Computed values

Q: What does RPBE give for orthorhombic HfSnO4 in Cmmm?
A: The calculated energy band gap is 2.28 eV.